{"formula": "polar o-Hf0.5Zr0.5O2 with 6.25% of the cations replaced by Tb and 1.56% of the O sites left vacant as compensation", "case": "cell and ions relaxed to zero stress, single Hf15Zr15Tb2O63 SQS cell, single-domain state, 1 along the long axis, 3 along P measured from the fluorite phase", "xc": "DFT (LDA)", "remark": "not checked against measurements", "piezoelectric coefficient d33 [pm/V]": -3.2, "piezoelectric coefficient d31 [pm/V]": -0.1, "piezoelectric coefficient d32 [pm/V]": -2.7, "piezoelectric coefficient d15 [pm/V]": -1.3, "piezoelectric coefficient d24 [pm/V]": 8.5, "effective thin-film piezoelectric constant d33,f, clamped in plane, along c [pm/V]": -4.24}
{"formula": "La/P co-substituted Pca2₁ Hf0.5Zr0.5O2 (La on 3.12% of cation sites, P on 3.12% of cation sites)", "case": "cell and ions relaxed to zero stress, single Hf15Zr15LaPO64 SQS cell, single-domain state, 1 along the long axis, 3 along P measured from the fluorite phase", "xc": "hybrid DFT (HSE06)", "remark": "not checked against measurements", "piezoelectric coefficient d33 [pm/V]": -1.2, "piezoelectric coefficient d31 [pm/V]": -5.6, "piezoelectric coefficient d32 [pm/V]": -2.0, "piezoelectric coefficient d15 [pm/V]": -3.6, "piezoelectric coefficient d24 [pm/V]": 6.6, "effective thin-film piezoelectric constant d33,f, clamped in plane, along c [pm/V]": -3.45}